First-principles data

Task: estimate the PBEsol+SOC result for VNiAs in Pnma, #62.
Answer: DOS within ~0.4 eV of E_F 0.895 states/eV per atom

Task: estimate the HSE06+D3(BJ) result for NbS2 in P63/mmc (-3% uniaxial strain along [11-20], other dimensions held).
Answer: DOS within ~0.4 eV of E_F 0.440 states/eV per atom, strain energy E_s 10.89 meV per atom and uniaxial normal stress (compression negative) -6.880 GPa

Q: What does HSE give for MgAgZn2Se4 in P1?
A: The DOS within ~0.4 eV of E_F is 0.351 states/eV per atom.

Task: estimate the r²SCAN result for Cu12Si5 in R32, #155.
Answer: DOS within ~0.4 eV of E_F 0.271 states/eV per atom

Task: estimate the HSE result for SrMgNiPdSi2 in P21/m.
Answer: DOS within ~0.4 eV of E_F 0.330 states/eV per atom

Task: estimate the GGA-PBEsol result for CuAuLi8 in I41/a, #88 (+1% biaxial strain in the (001) plane).
Answer: DOS within ~0.4 eV of E_F 0.373 states/eV per atom, strain energy E_s 0.356 meV per atom and ⟨σ_∥⟩ (tension positive) 0.321 GPa

Q: What does GGA-PBEsol give for orthorhombic URe2?
A: The DOS within ~0.4 eV of E_F is 1.607 states/eV per atom.

Task: estimate the HSE result for Mo16AgAu in C2/m, #12 (+1.6% uniaxial strain along [100]).
Answer: DOS within ~0.4 eV of E_F 0.662 states/eV per atom

Task: estimate the HSE result for La6YSe8 in Fm-3m, #225.
Answer: DOS within ~0.4 eV of E_F 0.388 states/eV per atom, isotropic shear modulus μ (Hill approximation) 35.53 GPa, modulus of elasticity (Hill average) 89.90 GPa, elastic stiffness constant C11 155.5 GPa, elastic stiffness constant C12 17.88 GPa and elastic stiffness constant C44 22.07 GPa

Task: estimate the r²SCAN+rVV10 result for La3Ag2NiGa2Sn in Imm2.
Answer: DOS within ~0.4 eV of E_F 0.610 states/eV per atom and energy difference ΔE with respect to the Amm2 ordered configuration 4.259 meV per atom

Task: estimate the r²SCAN result for Mn2Co21B6 in Fm-3m, #225 (-0.75% biaxial strain in the (001) plane).
Answer: DOS within ~0.4 eV of E_F 0.919 states/eV per atom, spin polarization ratio near the Fermi energy -53.27 % and maximum spin magnetic moment on a single atom 3.520 Bohr magnetons

Q: What does GGA-PBEsol give for TiCoRhSi in Cmmm (-1% biaxial strain in the (001) plane)?
A: The DOS within ~0.4 eV of E_F is 0.671 states/eV per atom, the strain energy E_s is 3.848 meV per atom and the ⟨σ_∥⟩ (tension positive) is -4.747 GPa.